Computed values

Q: What does r2SCAN meta-GGA give for the 90° partial dislocation of Shockley type in SiC (F-43m) (Burgers vector 1/6⟨112⟩, line along ⟨110⟩, glide plane (111), core structure: glide set, with the single-period reconstruction, dipole array with cores 15 Å apart) (remark: not checked against measurements)?
A: The shortest Si–C bond in the Si dislocation core is 1.84 Å, the max. Si-C bond length, Si core is 2.02 Å and the length of the Si-Si bond at the Si dislocation core is 2.40 Å.